ScAl5N6 in P31m, keeping the GaAl5N6 lattice / HSE06 / calculated energy band gap: 5.42 eV
LuSeF in Cmcm / HSE06 / calculated energy band gap: 3.43 eV
TiVCo2As2 in P-4m2 / MS0 / calculated energy band gap: 0.00 eV
TiZnIn2 in P4/mmm / r²SCAN / calculated energy band gap: 0.00 eV
VCoSi in F-43m / PBEsol+DMFT / calculated energy band gap: 0.53 eV
VHf2NbC4 in Cmmm / HSE12s / calculated energy band gap: 0.00 eV
YZn2Si2 in C2/m, keeping the YAl2Si2 lattice / PBEsol / calculated energy band gap: 0.00 eV
LaIr5Al2 in I4/mmm, on the lattice of LaPt5Al2 / HSE06 / calculated energy band gap: 0.00 eV
TiSi5C6 in P3m1 / HSE06 / calculated energy band gap: 1.72 eV
Ba2Mn2Ni2SbAs3 in C2 / PBEsol+DMFT / calculated energy band gap: 0.00 eV
Ti3C2 in R-3c / PBEsol / calculated energy band gap: 0.00 eV
NaInRuH6 in P312 / optB88-vdW / calculated energy band gap: 2.01 eV
HfTiSi in I4/mmm / PBEsol+DMFT / calculated energy band gap: 0.00 eV
Ti3Pd5 in P4/mmm, +3% biaxial strain parallel to (001), zero out-of-plane strain / PBEsol / calculated energy band gap: 0.00 eV
Ga3Al2As3P2 in Cm, shear strain of +1.5% between the [001] and [010] directions / evGW0@r²SCAN / calculated energy band gap: 1.95 eV
1T-SnSe2 in P-3m1, +2.25% strain applied along the [1-100] axis / GW (G0W0 from HSE06) (remark: doubtful: the step to a band edge, which was taken from another method's bands, may not hold here) / calculated energy band gap: 1.40 eV [measured: unstrained SnSe2 (CdI2 type (C6), P-3m1): band gap = 1.0 eV (indirect)]